r²SCAN gives Nd3AgSiS7 [P63] a highest longitudinal-optic (LO) polar mode frequency of 565 1/cm. r²SCAN predicts that LaAlMoO6 [P312] has a highest longitudinal-optic (LO) polar mode frequency of 786 1/cm. r2SCAN and PBEsol+U gives NiAsF [P21] a highest longitudinal-optic (LO) polar mode frequency of 484 1/cm. r2SCAN+U+rVV10 and HSE06 gives NH$_{4}$VO(PO$_{4}$)·H$_{2}$O [P2$_{1}$] a highest longitudinal-optic (LO) polar mode frequency of 3549 1/cm. r2SCAN and r2SCAN+rVV10 gives CuI (copper(I) iodide) [P$\bar{3}$m1] a highest longitudinal-optic (LO) polar mode frequency of 175 1/cm. In the lab, CuI (zinc blende, F-43m) shows a zone-centre LO phonon of 147 cm⁻¹ (190 K, Raman). r²SCAN predicts that alpha-silicon nitride has a highest longitudinal-optic (LO) polar mode frequency of 1126 1/cm. r²SCAN predicts that Bi$_{2}$P$_{4}$O$_{13}$ [C2/c] has a highest longitudinal-optic (LO) polar mode frequency of 1262 1/cm. r²SCAN predicts that Ba$_{7}$In$_{2}$Se$_{6}$F$_{8}$ [C2/m] has a highest longitudinal-optic (LO) polar mode frequency of 315 1/cm. r2SCAN and r2SCAN+rVV10 predicts that C₃H₅CdNO₂S [P2₁2₁2₁, no. 19] has a highest longitudinal-optic (LO) polar mode frequency of 3510 1/cm. r²SCAN predicts that RbBe$_{2}$(BO$_{3}$)F$_{2}$ (RBBF) [R32] has a highest longitudinal-optic (LO) polar mode frequency of 1397 1/cm. r²SCAN predicts that LaAl$_{3}$(BO$_{3}$)$_{4}$ [R32] has a highest longitudinal-optic (LO) polar mode frequency of 1472 1/cm. r2SCAN and r2SCAN+rVV10 predicts that BiCuO$_{2}$ [P2$_{1}$/m] has a highest longitudinal-optic (LO) polar mode frequency of 689 1/cm.